[DD-r2SCAN + one-dimensional multiphonon theory with HSE06 coupling] m-HfO2, Se_O, oxygen site having 3 hafnium neighbours, mean distance 2.08 Å, excess of spin-up over spin-down worth 0 μB at charge +4 and 1 μB at charge +3, charge +4 relaxed to a metastable form (remark: it has rearranged away from the named sites; one charge is never the lowest (negative U); the host also self-traps holes; the repulsion is overstated; such values missed their lab check badly, and real capture can be far faster): direct NMP hole capture cross section, 300 K, charge state +3 = 1.2e-21 cm²
[HSE06 ΔSCF on r2SCAN geometries] amorphous multicomponent oxide with In, Ga and Zn cations in a mole ratio of 4:1:1, Zn atom (neighbours O at 2.00, 2.01, 2.07, 2.11 and 2.16 Å; nearest metal In at 2.81 Å), sample 3, generated by quenching, no defect introduced (remark: not checked against measurements; a learned potential made the glass): Zn 2p core-level binding energy shift relative to the Zn average in the defect-free film = 0.05 eV
[PBEsol] ZrO2:(Sc,Nb) in the polar Pca2₁ phase, on 12.5% and 12.5% of cation sites respectively, 0 GPa, one Zr24Sc4Nb4O64 quasirandom supercell, spatially uniform +P to −P switching, cross-plane oxygen motion through Pbcm (remark: not checked against measurements): energy barrier for polarization reversal = 121.9 meV per formula unit, ΔE(reversed − initial), same dopant site occupancy = 1.0 meV per formula unit, spontaneous polarization Ps (half the switched charge along c) = 66.6 μC/cm²
[B2GP-PLYP-D3(BJ)//ωB97X-D3(BJ)] gaseous TeH, name: tellurium monohydride: AEA = 1.94 eV
[optB88-vdW//rev-vdW-DF2] decomposition of adsorbed Al(CH2CHCH2)(C2H5)2 to adsorbed Al(CH2CHCH2)(C2H5) and adsorbed C2H5 on Al/Ni-terminated NiAl(110) (remark: the same calculation in rev-vdW-DF2 missed its lab check): barrier height from the adsorbed reactant to the transition state = 0.37 eV, TS energy vs. gas-phase reactant = -1.10 eV
[r2SCAN-D4//ωB97X-D3(BJ)] gas-phase IrHCl2 fragmenting into IrHCl and atomic chlorine (remark: not checked against measurements): bond strength (BDE, 0 K) = 4.12 eV
[LAK on r2SCAN geometries] Ga2O3 with an amorphous structure, O atom (bonded to 3 Ga; 3.43 Å from the defect) at interstitial H (charge -1; as H on metal; nearest metals Ga at 1.6 Å, Ga at 1.7 Å, Ga at 2.5 Å, Ga at 2.6 Å and Ga at 3.2 Å) (remark: such values missed their lab check; a learned potential made the glass; usually not the lowest form at this charge): C_Q(¹⁷O) = 5.10 MHz
[r2SCAN+rVV10//rev-vdW-DF2] H transfer from adsorbed COOH to the Mo/Si-terminated tetragonal MoSi2(110) surface to give CO2* and H* (remark: the same calculation in rev-vdW-DF2 missed its lab check): barrier height from the adsorbed reactant to the transition state = 0.88 eV
[r2SCAN + Landauer transport] Mn-doped Σ5 (210)[001] symmetric tilt grain boundary in fcc Cu, sitting substitutionally on Cu positions, solute excess counted as 3.5 solute atoms per nm² (remark: this method missed its lab check on pure metals' clean boundaries; what a magnetic solute adds depends strongly on the functional; may not be converged): RA_doped − RA_clean = 0.093 fΩ m², resistance–area product (RA) = 0.235 fΩ m², mean probability of electron backscattering at the interface = 21.3 %, area-normalized Landauer conductance = 0.9102 ×10¹⁵ S/m²
[r2SCAN] InGaZnO4 with an amorphous structure, In atom (with a share of the trapped electrons; neighbours O at 2.13, 2.19, 2.38 and 2.61 Å; nearest metal Zn at 2.94 Å; 2.87 Å from the defect) at interstitial H (charge -1; as a hydroxyl; nearest metals Ga at 2.4 Å, Ga at 2.6 Å, Zn at 2.9 Å, In at 2.9 Å and Zn at 3.0 Å) (remark: a learned potential made the glass; it may ionize in a larger cell; metals trap two of the electrons, and in HSE06 such forms are almost never as stable as charge +1; includes a lasting rearrangement of the glass): increase in s-electron count within the atomic sphere relative to the same atom without the defect = 0.22
[ωB97M-V/C-PCM//B3LYP-D4] aqueous cleavage of the Ti-N bond of Ti(OH)3-NHTi(OH)3 (a cluster model of the oxidised surface of a nitride of Ti) by oxalic acid, 3 extra explicit H2O, [etchant] = 1 M, incoming ligand coordinates to the metal first (remark: this method missed its lab check; no saddle was found, so a constrained structure stands in for it; includes the metal's uptake of water; the metal may hold too few waters; forms with a further bridge, which can be much lower, were left out): Gibbs free energy of TS3 (Ti-N bond cleavage) relative to the separated reactants at 25 °C = -19.2 kJ/mol
[HSE06] substitutional N at the O site in a-InGaZnO with In:Ga:Zn = 2:1:1, 4-fold O site, pre-defect distances 1.91/1.95 Å to Zn and 2.18/2.28 Å to In (remark: a learned potential made the glass; not checked against measurements, and a related check on crystals missed; one site in one model): ε(1+/1-) − Ev = 1.62 eV